Q: What does r²SCAN+rVV10 give for ThSe2I2 in C2/m?
A: The nearest-neighbour spacing d(Se–Se) is 2.36 Å, the first-neighbor distance r(Th–Se) is 2.97 Å and the first-neighbor distance r(Th–I) is 3.16 Å.

Task: estimate the r2SCAN result for Cs2KNp3O12 (cesium potassium neptunium oxide) in R-3m.
Answer: volume 19 Å³/atom

Task: estimate the HSE06 result for Ag4MgO6 (silver magnesium oxide) in R-3m.
Answer: calculated band gap 1.0 eV

Q: What does r2SCAN give for Hf4ZnGa10Al in P4mm?
A: The first-neighbor distance r(Hf–Ga) is 2.78 Å, the nearest-neighbour spacing d(Ga–Ga) is 2.79 Å, the first-neighbor distance r(Hf–Al) is 2.79 Å and the first-neighbor distance r(Hf–Zn) is 2.79 Å.

Task: estimate the r²SCAN+rVV10 shifted to the HSE06 gap result for Rb2HgPdBr6 in I4/mmm.
Answer: n(0) 2.47, high-frequency dielectric constant ε_∞ 6.12, n(589 nm) 2.86, static electronic birefringence 0.441, birefringence at a wavelength of 589 nm 1.380 and direct absorption onset at α = 1 μm⁻¹ 1.74 eV

Task: estimate the r2SCAN result for V2AlSb3 (vanadium aluminum antimonide) in P-4m2.
Answer: DOS(E_F) 0.22 per eV per atom

Q: What does r²SCAN+rVV10 give for WNCl3 in P-1?
A: The mean Bader basin volume V_Bader of W is 11.2 Å³, the mean Bader basin volume V_Bader of N is 15.2 Å³ and the mean Bader basin volume V_Bader of Cl is 30.1 Å³.

Task: estimate the r2SCAN result for intermetallic BaLaAu2 in Pmn21.
Answer: Fermi-level density of states g(E_F) in the presence of SOC 0.81 per eV per atom

Task: estimate the r2SCAN result for Zr5Sb3As in P63/mcm (remark: metallic, and in good metals electrons carry most of the heat).
Answer: electron thermal conductivity k_e at room temperature (WF law) 9.7 W/(m K), K/G 2.08, P-wave velocity V_P 5.00 km/s, v_t 2.71 km/s, mean sound velocity v_m 3.02 km/s, θ_Debye 324 K and minimum phonon thermal conductivity 0.75 W/(m K)

Q: What does HSE06 give for C21H16OS in P-1?
A: The calculated band gap is 3.5 eV.

Task: estimate the r2SCAN result for Sr2RhH7 in C2/c.
Answer: volume 12 Å³/atom

Q: What does r2SCAN give for intermetallic YSc2Zn3 in P4/mmm?
A: The volume is 20 Å³/atom.